Computed values

RbLa2I5 in I4/mcm | HSE06 | computed least direct gap 0.80 eV
BeZrN2 in Pnma | r²SCAN | energy above competing phases 43 meV/atom
KTaS3 in P63mc | r²SCAN | formation energy -1.28 eV per atom
La2Sb in I4/mmm, (112) surface | GGA-PBE | work function 2.92 eV
Fe2O(AsO4) in I41/amd | r²SCAN | volume 12.1 Å³ per atom
Cu2SnS4 in I-4 | r²SCAN | volume 20.9 Å³ per atom
Mg2Ir in I4/mmm | r²SCAN | formation energy -0.35 eV per atom
AcHCl2 in P6_3/mmc | HSE06 | formation energy -2.03 eV per atom